First-principles data

PbEuTeO6 (space group P312); DFT-r2SCAN; largest sphere-integrated spin magnetic moment 6.45 Bohr magnetons